Computed values

optB88-vdW//rev-vdW-DF2 predicts that the bond-breaking step RuOF* → RuF* + O* on nitrogen-precovered ruthenium (0001), 5.9 N nm⁻² (1.02 nm² cell) (remark: this method puts whole depositions too far uphill) has a ΔrE for separately adsorbed species of -0.44 eV.

DFT-r2SCAN gives a Zn atom (bonded to 4 O; 3.66 Å from the defect) at interstitial H (charge +1; as a hydroxyl; nearest metals In at 2.6 Å, In at 2.6 Å, In at 2.8 Å, Ga at 3.3 Å and In at 3.3 Å) in amorphous InGaZnO4 (a-InGaZnO4) (remark: such values missed their lab check; a learned potential made the glass) a ⁶⁷Zn C_Q of -29.6 MHz and a η (EFG) of 0.76.